{"compound": "alpha-EuB3O6", "method": "PBEsol+U", "remark": "without LO-TO splitting", "highest zone-center phonon frequency [cm-1]": 1417}
{"compound": "BaY2S4", "space_group": "Pnma", "method": "r2SCAN+rVV10", "remark": "without LO-TO splitting", "highest zone-center phonon frequency [cm-1]": 336}